Simulation summary

When polar o-HfO2 with 3.12% of the cations replaced by Mg and 1.56% of the O sites left vacant as compensation (stress-free, one quasi-random Hf31MgO63 cell, uniform polarization reversal with oxygen crossing the cation planes, through Pbcm) is calculated with r2SCAN+rVV10 (remark: not checked against measurements), the polarisation switching barrier is 160.2 meV per formula unit, the energy of the polarization-reversed state with respect to the starting state, for a fixed dopant arrangement is 0.0 meV per formula unit and the half the switched polarization along c is 66.7 μC cm⁻².